Simulation summary

O2Si (P2_1)
functional: HSE06
remark: doubtful
hole mass (harmonic mean over directions): 2.284 m_e

S (C2/c), shear strain of +4.5% between the [010] and [001] directions
functional: LDA
hole mass (harmonic mean over directions): 0.302 m_e
energy relative to the unstrained cell: 2.222 meV/atom
shear stress: 0.732 GPa

C4H4O2 (P-1), at 1 GPa
functional: MN15-L
remark: doubtful
hole mass (harmonic mean over directions): 2.836 m_e

CdCu2O4 (I4_1/a)
functional: r2SCAN
hole mass (harmonic mean over directions): 3.171 m_e

Cd2Mg2S5Zn (Imm2)
functional: mBJ
hole mass (harmonic mean over directions): 0.838 m_e
median energy of the optical transitions: 7.872 eV

BTe (Fmm2)
functional: LDA
remark: doubtful
hole mass (harmonic mean over directions): 0.286 m_e

C8H6ClN (P-1)
functional: HSE06+D3
remark: doubtful
hole mass (harmonic mean over directions): 8.945 m_e

C2Cl16Si6 (P-1), at 1.5 GPa
functional: GAM
remark: doubtful
hole mass (harmonic mean over directions): 5.472 m_e

C4S6 (P2_1/c), -1% isotropic strain within the (010) plane
functional: TASK
hole mass (harmonic mean over directions): 2.510 m_e

C7H7NO2S4 (P2_1/c), at 3 GPa
functional: r2SCAN+D4
remark: doubtful
hole mass (harmonic mean over directions): 4.219 m_e

CdHg3Se8Zn4 (P3m1)
functional: r2SCAN
remark: doubtful: the gap is so narrow that the bands may be inverted
hole mass (harmonic mean over directions): 0.132 m_e

Cd2HgMgS4 (I-42m), ε = +1.6% along [100], all other strain components zero
functional: r2SCAN
hole mass (harmonic mean over directions): 0.476 m_e
median energy of the optical transitions: 6.013 eV
energy relative to the unstrained cell: 1.206 meV/atom
uniaxial stress, positive in tension: 1.148 GPa